DFT results

Calculations on Sn on Si's site next to a vacancy of Si in diamond cubic Si (Fd-3m) (charge 0, spin 1, about D3d symmetry, nucleus: Si with 4 Si at 2.36 to 2.39 Å, 3.92 Å from the atom with the most spin, mean of 6 alike) with PBEsol on HSE06 geometries (remark: the ground state is unsure; the isotropic part lacks core polarization) yield an isotropic ²⁹Si hyperfine coupling a of -3.57 MHz and an axial ²⁹Si hyperfine coupling b (A∥ = a + 2b) of -0.82 MHz.
With r²SCAN on HSE06 geometries, we obtain for the germanium-boron pair (Ge_Si–B_Si) in low quartz (O₂Si) (charge 0, spin 1/2, about C1 symmetry, nucleus: Si with 4 O at 1.61 to 1.62 Å, 3.33 Å from the atom with the most spin) (remark: the isotropic part lacks core polarization) an isotropic ²⁹Si hyperfine coupling a of 0.15 MHz and an axial ²⁹Si hyperfine coupling b (A∥ = a + 2b) of -0.38 MHz.
Calculations on the nitrogen-nitrogen pair (Nᵢ–N_C) in 4H-CSi (P6₃mc, No. 186) (4H polytype, charge +1, spin 1/2, on the quasi-cubic site of C, about Cs symmetry, nucleus: Si with 1 N at 1.72 Å and 3 C at 1.84 to 1.90 Å, 2.51 Å from the atom with the most spin) with PBEsol on HSE06 geometries (remark: the isotropic part lacks core polarization) yield an isotropic ²⁹Si hyperfine coupling a of -75.3 MHz and an axial ²⁹Si hyperfine coupling b (A∥ = a + 2b) of -4.47 MHz.
With r²SCAN on HSE06 geometries, we obtain for a manganese-for-silicon substitution (Mn_Si) in β-N₄Si₃ (P6₃/m, No. 176) (charge -1, spin 2, about Cs symmetry, nucleus: Si with 4 N at 1.67 to 1.75 Å, 3.08 Å from the atom with the most spin, mean of 4 alike) (remark: the isotropic part lacks core polarization) an isotropic ²⁹Si hyperfine coupling a of -5.26 MHz and an axial ²⁹Si hyperfine coupling b (A∥ = a + 2b) of -0.55 MHz.